Simulation summary

O4PtRu in I41md, neutral Pt-site vacancy, 24-atom cell / r2SCAN+D3(BJ) / electronic DOS in a window of about ±0.4 eV centered on the Fermi energy: 0.519 states/eV per atom
RbSnCl2I in P21/m, (110) surface, 9.2 Å film / HSE06 / γ_surf: 0.06 J/m²
Al3Fe4Mn in P4/mmm / PBEsol / bulk modulus B: 202 GPa
(11-20)-oriented GeNiO3 surface in R-3, 4.9 Å film / HSE06 / EA: 4.65 eV
Mo3S5Te, free-standing 2D crystal / HSE06 (remark: doubtful) / valence band maximum below the vacuum level: 5.62 eV
CaRh2GeP in I4mm, (100) surface, 6.0 Å film / HSE06 (remark: doubtful: it includes the strain energy of another functional's geometry) / γ_surf: 1.36 J/m²
AcITl, neutral Tl on the I site in a sheet, 24-atom cell / BEEF-vdW / EA: 3.88 eV
Ca5Ag in C2/m / PET-MAD-S 1.6 (machine-learned potential) (remark: without LO-TO splitting) / highest phonon wavenumber at q = 0 (without LO–TO splitting): 174 cm-1